Calculated properties

* AgPbSeF [R-3m]: r²SCAN+rVV10 E_f -1.13 eV atom⁻¹
* Rb3SbS3 [P213, cubic]: HSEsol E_f -1.06 eV atom⁻¹
* BeBS2 [I-42m, tetragonal]: r²SCAN+rVV10 E_f -0.62 eV atom⁻¹
* Lu3SnN [Pm-3m, cubic]: r²SCAN E_f -1.12 eV atom⁻¹
* CuNbS2 [P63mc, hexagonal]: PBE E_f -0.84 eV atom⁻¹
* C14 ScFe2 [P63/mmc]: PBE E_f -0.26 eV atom⁻¹
* NbMnP [P-62m, hexagonal]: r²SCAN E_f -0.84 eV atom⁻¹
* Rb2Mn2OSe2 [I4/mmm, tetragonal]: r²SCAN E_f -1.34 eV atom⁻¹
* U2Ta6N9 [C2/m, monoclinic]: r²SCAN E_f -1.37 eV atom⁻¹
* CmWO3N [Cc, monoclinic]: r²SCAN+rVV10 E_f -2.48 eV atom⁻¹
* KPb3Se4 [Pm-3m, cubic]: r²SCAN E_f -0.69 eV atom⁻¹
* K2GeO3 (potassium metagermanate) [Cmc21, orthorhombic]: r²SCAN E_f -1.92 eV atom⁻¹
* Cs2ZnSn4 [C2]: PBE E_f -0.20 eV atom⁻¹
* Pb2IClF2 [P4mm, tetragonal]: r²SCANh E_f -1.85 eV atom⁻¹
* ordered MnSe0.5S0.5 [R-3m, rhombohedral]: r²SCAN+rVV10 E_f -0.99 eV atom⁻¹
* KPb3BiO5 [P4/nmm]: r²SCAN+rVV10 E_f -1.25 eV atom⁻¹